When RbLi₃TiO₄ (P1̄, triclinic) is calculated with hybrid DFT (HSE06), the theoretical least direct gap is 6.33 eV.

We ran DFT (r2SCAN) on V₂WSi (Ama2, orthorhombic) and found that its energy of formation is -0.45 eV per atom.

When PbMgMn2O6 (R-3) is calculated with r²SCAN+rVV10, the bulk modulus is 60 GPa.

We ran hybrid DFT (HSE06) on K2BaSnTe4 (I-42m) and found that its theoretical least direct gap is 1.64 eV.

We ran DFT (r2SCAN) on CaIrIn₄ (Pmma, orthorhombic) and found that its density is 8.26 g/cm³, its energy above competing phases is -19 meV/atom, its cohesive energy is 3.60 eV/atom and its states at Fermi level is 0.21 per eV per atom.

When Cs₄Cu₂Fe₄O₉ (P1̄, triclinic) is calculated with r²SCAN+rVV10, the volume is 18.7 Å³ per atom.

We ran DFT (PBE) on potassium nickel trichloride (KNiCl₃) (P6₃/mmc, hexagonal) and found that its energy of formation is -1.21 eV per atom.

When Ba₃RhI₃ (I4₁32, cubic) is calculated with DFT (r2SCAN), the net moment is 0.00 μB per atom.

We ran DFT (r2SCAN) on AlCrVO₇ (P1̄, triclinic) and found that its energy of formation is -2.41 eV per atom.

When stannite Cu₂ZnGeTe₄ is calculated with hybrid DFT (HSE06), the volume is 27.5 Å³ per atom.

We ran DFT (r2SCAN) on Li₉NSe₃ (Pm3̄m, cubic) and found that its net moment is 0.00 μB per atom.

We ran DFT (PBE) on GdAu (Pm3̄m, cubic) and found that its shear modulus is 29.1 GPa and its Young's modulus is 78 GPa.

When CsNa₂Pb₂Cl₇ (I4/mmm, tetragonal) is calculated with DFT (PBEsol), the energy of formation is -1.54 eV per atom.

We ran hybrid DFT (HSE06) on Ra₂BaPoO₆ (Fm3̄m, cubic) and found that its theoretical least direct gap is 3.84 eV, its density is 7.99 g/cm³ and its energy above competing phases is 13 meV/atom.

We ran r²SCAN+U on Co₇O₈ (I4̄m2, tetragonal) and found that its net moment is 0.00 μB per atom.

We ran r²SCAN+rVV10 on RbLu2ScO5 (P3m1) and found that its energy of formation is -3.46 eV per atom.